We ran r2SCAN+U+rVV10 on the (0001) face of rhombohedral RbFe(CO₃)(SeO₃) [R3] and found that its surface energy is 0.45 J/m².
When monoclinic Cd₄(SH)S₃Cl [P2₁/m] is calculated with HSE06+D3, the volume is 23.3 Å³ per atom.
We ran r2SCAN meta-GGA on monoclinic NaNpO₄ [C2/m] and found that its formation energy is -2.54 eV per atom.
When orthorhombic Mo₂SiS₆ [Aem2] is calculated with r2SCAN+rVV10, the volume is 22.8 Å³ per atom.